First-principles data

Mg3Pt2Al (Fd-3m), r2SCAN structure
functional: LAK + Boltzmann transport with a constant mean free path
remark: not checked against measurements
transverse orbital magnetoresistance Δρ/ρ at Bλ = 100 T nm (averaged over three axes): 5.6 %
transverse orbital magnetoresistance Δρ/ρ at Bλ = 1000 T nm (averaged over three axes): 87 %
orbital LMR at B × MFP = 100 T nm (mean of three axes): 2.3 %
orbital LMR at B × MFP = 1000 T nm (mean of three axes): 24 %

gaseous PMe2(NHtBu), name: (tert-butylamino)dimethylphosphine
functional: binary-encounter-Bethe (BEB) theory on Hartree-Fock orbitals with an ωB97M-V threshold
remark: not checked against measurements
maximum total electron ionization cross section σ_max: 22.1 Å²
electron energy at the ionization cross section maximum: 73 eV

low-density amorphous InGaZnO4 (5.24 g/cm³), O atom (neighbours Ga at 1.89 Å (which has 4 O), In at 2.07 Å (5 O), In at 2.26 Å (4 O); 3.91 Å from the defect) at an O vacancy holding one H (charge 0; as H on metal; the missing O was bonded to 2 In and 2 Zn; nearest metals In at 2.1 Å, Zn at 2.4 Å, In at 2.4 Å, Zn at 2.6 Å and Ga at 4.1 Å)
functional: HSE06 on r²SCAN geometries
remark: not checked against measurements; a learned potential made the glass; this form is never the stable one in HSE06
isotropic component of the ¹⁷O hyperfine tensor: -66.1 MHz
¹⁷O hyperfine coupling Axx (smallest-magnitude principal value): -54.3 MHz
principal ¹⁷O hyperfine coupling constant of intermediate magnitude: -54.5 MHz
¹⁷O HFC tensor principal value of greatest magnitude: -89.5 MHz

diamond cubic Si (Fd-3m), vacancy of Si next to interstitial F, in its lowest form at each charge
functional: r2SCAN
remark: the spin is unsure
lowest eigenvalue of the elastic dipole tensor in charge state -1, with the Fermi level at the VBM (positive for lattice expansion): -3.6 eV
intermediate principal value of the elastic dipole tensor (positive = expansive) for charge state -1, Fermi level at the VBM: -3.6 eV
highest principal component of the elastic dipole tensor, P_max (charge state -1, Fermi level at the valence band maximum, positive for expansion of the host): 5.7 eV

GaN(10-10), with one NH2 on each top Ga and one H on each top N, band of the rock of NH2 bonded to Ga (mixed with the wag of NH2 bonded to Ga; 6 modes per cell), 1.0 nm² cell
functional: rev-vdW-DF2
intensity-weighted band center in the harmonic approximation: 843 cm-1

hydroxylated α-Al2O3(0001), with 15.3 bridging OH per nm², reaction O-AlMe2* + H2O → O-AlMe(OH)* + CH4 (co-reactant's ligand exchange; following O-H* + AlMe3 → O-AlMe2* + CH4; the grafted Al is bonded to one O and one OH of the surface), 1.37 nm² cell
functional: transition-state theory on rev-vdW-DF2//r²SCAN+rVV10
remark: r2SCAN+rVV10 missed its lab check on barriers
log10 of the gas-surface reaction rate in s⁻¹ per free site at a reactant gas pressure of 1 Torr and 100 °C: 2.7
log10 of the gas-surface reaction rate in s⁻¹ per free site at a reactant gas pressure of 1 Torr and 200 °C: 2.4
log10 of the gas-surface reaction rate in s⁻¹ per free site at a reactant gas pressure of 1 Torr and 300 °C: 2.3
log10 of the gas-surface reaction rate in s⁻¹ per free site at a reactant gas pressure of 1 Torr and 400 °C: 2.2
log10 of the rate constant in s⁻¹ from the adsorbed state at 100 °C: 5.0
log10 of the rate constant in s⁻¹ from the adsorbed state at 200 °C: 6.4

ZrO2 (Pca2₁) doped with Ti at 6.25% of the cation sublattice, (111) film, εxx = εyy = -3%, single SQS cell (Zr30Ti2O64)
functional: r2SCAN
remark: not checked against measurements
mean strain-clamped static permittivity, electronic plus ionic: 26.0
static dielectric constant perpendicular to the film plane at constant strain: 28.3
orientationally averaged ε∞: 5.17
κ along the long axis a (static, fixed strain): 21.8
low-frequency dielectric constant along [010], clamped cell: 26.8
static dielectric constant along the polar c axis at fixed strain: 29.2

the hcp Ru(0001) / Ca-terminated CrB-type CaSi(010) junction, listed from the bottom up, matched at 6:2 surface cells, strained by up to 2%, close-packed rows parallel
functional: r2SCAN
remark: this method missed its lab check; an idealized interface; a lower structure may exist
W_adh, CaSi on Ru: 2.42 J m-2

ScBr2* dissociation to ScBr* + Br* on the Al3Sc(111) surface exposing both Al and Sc
functional: r²SCAN+rVV10//rev-vdW-DF2
remark: the same calculation in rev-vdW-DF2 missed its lab check
activation barrier relative to the adsorbed reactant: 1.03 eV

the aqueous cleavage of the Si-N bond of Si(NH2)2F-NHSiH3 (a cluster model of silicon nitride) by H3PO4 with H3O⁺, 3 further explicit waters, etchant at 1 mol/L, its parts already together, associative path
functional: ωB97M-V/SMD//B3LYP-D4
remark: this method missed its lab check
ΔGRC relative to isolated reactants (T = 25 °C): -15.6 kJ/mol
Gibbs free energy at 25 °C of adduct intermediate Int1 referenced to the infinitely separated reactants: -45.0 kJ/mol
Gibbs free energy of TS2 (3 H transfers) relative to the separated reactants at 25 °C: -37.4 kJ/mol
Gibbs free energy of the second intermediate (adduct) relative to the separated reactants at 25 °C: -84.7 kJ/mol
free energy of the Si–O bond-forming transition state TS3 relative to the isolated reactants at 25 °C: -41.7 kJ/mol
free energy of adduct intermediate IM3 with respect to the isolated reactants at 25 °C: -87.9 kJ/mol

dipolar dissociation (DD) channel e⁻ + C2F3Br → Br⁻ + [C2F3]⁺ + e⁻ (gas phase), parent molecule: bromotrifluoroethylene
functional: PBE0-D3(BJ)//ωB97X-D3(BJ)
remark: not checked against measurements; a ground state's spin is unsure
minimum energy thermochemically required for the reaction at 0 K: 10.04 eV

electron-impact ion-pair formation from gas-phase GeF2(NH2)2 yielding GeF2(NH2)⁺ and NH2⁻
functional: CCSD(T)//ωB97X-D3(BJ)
remark: not checked against measurements
minimum energy thermochemically required for the reaction at 0 K: 11.62 eV

an N dangling bond (backed by two Si) near the interface of Si3N4 on the polar faces of Al0.25Ga0.75N, 2.7 Å into the amorphous Si3N4 from interface 1, the metal face, (0001), of Al0.25Ga0.75N against Si3N4, total charge 0, reaction: N• + H2 → N-H + H
functional: HISS
remark: one path at one site in one model; the dangling bond's spin starts on another atom; the released atom ends up bonded, not free; more than one step, with one saddle converged; not checked against measurements
ΔE‡ (forward): 0.27 eV
activation energy of the reverse reaction: 2.04 eV

tantalum disilicide (TaSi2) (#180), F at a vacancy trap on the Si sublattice, F coordinated by 1 Si and 1 Ta
functional: r2SCAN
minimum F-Si distance: 1.81 angstrom
minimum F-Ta distance: 2.28 angstrom
off-centre distance of fluorine from the closest ideal silicon site (vacated): 0.98 angstrom

the aqueous conversion of [Co(C2H3N3)(OH)(H2O)4]²⁺ (octahedral, singlet, ligand bound by 1 ring N, protonated at ring N) to [Co(C2H3N3)(OH)(H2O)4]²⁺ (octahedral, quintet, ligand bound by 1 ring N, protonated at ring N), ligand, in any protonation state: 1,2,4-triazole
functional: ωB97M-V/SMD//B3LYP-D4 with no outer waters
remark: not checked against measurements
ΔG° at 25 °C: 26.1 kJ/mol

amorphous HfO2 with 6.7 OH per nm², tetrakis(dimethylamido)hafnium adsorbed, 1.19 nm² cell
functional: ωB97M-V//r²SCAN+rVV10
remark: not checked against measurements; includes a rearrangement of the surface; one patch of a glass that a learned potential made
molecular ΔE_ads (negative for binding): -2.20 eV

amorphous SiO2 with a methylated surface, used as a model of SiOCH, having 2.8 Si-CH3 and 1.4 OH per square nanometer, reaction C2F3O2* + H* → CF3COOH at a full inhibitor layer of CF3COOH (bound by CF3COOH + OH* → C2O2F3* + H2O; 0.7 per nm²), in-plane cell area 1.45 nm²
functional: HSE06-D3(BJ)//r²SCAN+rVV10
remark: r2SCAN+rVV10 missed its lab check on layers' densities and losses; from a constrained structure, not a true saddle; one patch of a glass that a learned potential made; the products lie above the transition state; the saddle may be that of another motion; the slab may have a lower form
activation barrier: 4.12 eV

amorphous Si3N4 with surface densities of 4.3 NH2 and 4.3 NH per nm², reaction ZrCl4 → ZrCl3* + Cl*, 1.16 nm² slab cell, gas phase at 10 Pa
functional: transition-state theory on ωB97M-V//r²SCAN+rVV10
remark: r2SCAN+rVV10 missed its lab check on sticking probabilities; its edge-sharing tetrahedra may be unusually reactive; one patch of a glass that a learned potential made; other bonds change too; the product can fall back, so it assumes a further step that takes 1 s; the slab has a lower form; with estimated vibrations
log10 of the net rate per site in s⁻¹ at 150 °C, ignoring competing reactions: -4.0
log10 of the net rate per site in s⁻¹ at 250 °C, ignoring competing reactions: -2.0
log10 of the net rate per site in s⁻¹ at 350 °C, ignoring competing reactions: -1.7
log10 of the net rate per site in s⁻¹ at 450 °C, ignoring competing reactions: -1.6

HF-treated bixbyite Y2O3(111) (bare before treatment, 4.6 HF/nm² adsorbed), 1.94 nm² slab cell
functional: r²SCAN+rVV10
remark: a rebuilt layer, which a real surface needn't reach; from a provisional projection
average O-Y back-bond ICOHP before surface modification (bonds that stay intact, surface O that receives 1 added H): -4.42 eV
average O-Y back-bond ICOHP after surface modification (unbroken bonds, surface O with 1 added H): -2.40 eV

disilicon dinitride oxide (Si2N2O), O PKA, single 13.1 eV recoil event, 200-atom sinoite supercell with a > b > c at 0 K, struck atom 2-fold coordinated by Si, momentum tilted approx. 3° from [0-10], at 100° to the direction of a bonded atom
functional: r2SCAN
remark: not checked against measurements
excess energy of the relaxed damaged cell over the undamaged cell: 7.42 eV

the gas-phase dissociation BH2(SiH3)⁻ → BH2⁻ + SiH3
functional: ωB97M-V//ωB97X-D3(BJ)
remark: not checked against measurements; a ground state's spin is unsure
ΔE of dissociation at 0 K: 4.24 eV

amorphous oxide of In and Zn in the atomic ratio 1:2, O atom (bonded to 2 In and 3 Zn; 3.34 Å from the defect) at an O vacancy (charge +2; the missing O was bonded to 3 In and 2 Zn; nearest metals Zn at 2.2 Å, In at 2.4 Å, In at 2.4 Å, Zn at 2.4 Å and In at 2.6 Å)
functional: HSE06 on r²SCAN geometries
remark: such values missed their lab check; a learned potential made the glass
¹⁷O C_Q: 2.32 MHz

SiO2/4H-SiC structure with polar interfaces, Si atom (bonded to 4 C at 1.81 to 1.92 Å; bonded to the added C; 3.0 Å into the 4H-SiC from the interface at the Si face (0001) of 4H-SiC) at interstitial C (charge -1; spin moment 1 μB; 3.1 Å into the 4H-SiC from the interface at the Si face (0001) of 4H-SiC) in a stack
functional: HSE06 ΔSCF
remark: atoms' shifts narrowly missed their lab check; one small model of the interface; the mean of any spin-split line; the frozen core made Si's shifts 12% too large in test molecules
ΔEB(Si 2p) relative to the same atom in the defect-free system: -0.64 eV

interstitial Na in amorphous Y2O3, net charge +1, Fermi energy at midgap, cell average over ground-state sites
functional: PBEsol on r²SCAN geometries
remark: not checked against measurements; a learned potential made the glass; the glass settled further in some cells
solution energy with bulk sodium as the reference state: -1.47 eV
solution energy relative to an isolated Na atom: -2.63 eV

gas-phase reaction HCOOH → HCO + OH
functional: a collision-limit estimate on PBE0-D3(BJ) with Lindemann falloff
remark: not checked against measurements
log10 of an upper bound on the rate constant in s⁻¹ at 300 °C, in 100 Pa of N2: -27.1

W (110), bare, HfCl4 adsorbed on a full inhibitor layer of butyltrihydroxysilane (bound by Si(nBu)(OH)3 → SiC4H11O3* + ½ H2; 5.4 per nm²), in-plane cell area 1.48 nm²
functional: r²SCAN+rVV10
remark: not checked against measurements
molecular ΔE_ads (negative for binding): -0.38 eV

trimolybdenum silicide (Mo3Si) (#223), O at a vacancy trap on the Si sublattice, O neighboring 4 Mo, after a single Mo hop from its own site to one normally held by Si
functional: r2SCAN
O Bader charge: -1.15 e
QTAIM atomic basin volume of O: 9.2 Å³

pair of neutral O and Ar atoms in vacuum, lowest state found, referenced to the free atoms
functional: scalar-relativistic LDA
remark: not checked against measurements
energy relative to the separated atoms at R = 0.1 Å: 10667.2 eV
energy relative to the separated atoms at R = 0.125 Å: 7490.9 eV
energy relative to the separated atoms at R = 0.15 Å: 5532.4 eV
energy relative to the separated atoms at R = 0.2 Å: 3283.6 eV
energy relative to the separated atoms at R = 0.25 Å: 2073.0 eV
energy relative to the separated atoms at R = 0.3 Å: 1372.6 eV

4H-carborundum, C-site vacancy, ground-state structure at each charge state q
functional: DD-r²SCAN
remark: not checked against measurements
lowest eigenvalue of the elastic dipole tensor in charge state +2, with the Fermi level at the VBM (positive for lattice expansion): -4.6 eV
intermediate principal value of the elastic dipole tensor (positive = expansive) for charge state +2, Fermi level at the VBM: 2.0 eV
highest principal component of the elastic dipole tensor, P_max (charge state +2, Fermi level at the valence band maximum, positive for expansion of the host): 2.0 eV

amorphous phase of In-Ga-Zn-O with 2:1:1 cation stoichiometry, O atom (of a hydroxyl; neighbours Ga at 2.12 Å (which has 6 O), In at 2.18 Å (6 O), In at 2.33 Å (6 O); H at 0.978 Å; 0.98 Å from the defect) at interstitial H (charge +1; as a hydroxyl; nearest metals In at 2.6 Å, In at 2.8 Å, Ga at 2.8 Å, In at 2.9 Å and Ga at 3.1 Å), 1 eV line broadening, absolute energy scale set by the measured peak of ZnO
functional: r²SCAN with a full core hole
remark: such values missed their lab check; a learned potential made the glass
photon energy at which the O K-edge absorption cross section first reaches 0.25 Mb: 533.62 eV
center of gravity of the O K-edge absorption from 528 to 548 eV: 539.31 eV
O K-edge NEXAFS peak energy (sole peak): 535.8 eV

electron-impact ion-pair formation from gas-phase InF(OH)2 yielding InF(OH)⁺ and OH⁻
functional: PBE0-D3(BJ)//ωB97X-D3(BJ)
remark: not checked against measurements
minimum energy thermochemically required for the reaction at 0 K: 10.08 eV

In DB (neighbors: 2 P, 1 O) near the Al2O3/InP(001) interface (In-terminated InP), 0.5 Å into the InP from interface 1, the upper cation-terminated (001) face of InP against Al2O3, total charge +1, reaction: In-H + H in a bond of the channel → bare In + H2
functional: r²SCAN + harmonic transition-state theory
remark: one path at one site in one model; the bonds that change differ from those named; an end point may not be fully relaxed; only H's modes are counted; no tunnelling; not checked against measurements
hydrogen/deuterium rate ratio of the back reaction at 125 °C: 4.1
hydrogen/deuterium rate ratio of the back reaction at 400 °C: 2.8